DFT results

Formula	Space group	Functional	Remark	ΔH_f [eV atom⁻¹]
Pt₃MoSe₈	C2/m	LDA	doubtful: it includes the strain energy of another functional's geometry	-0.29
Ta3Si5C8	P3m1	HSE06	doubtful: it includes the strain energy of another functional's geometry	0.00
Ru₃AgCo₃	I4mm	PBEsol	-	0.26
B4PNSb2	Pmm2	HSE06	doubtful: it includes the strain energy of another functional's geometry	0.42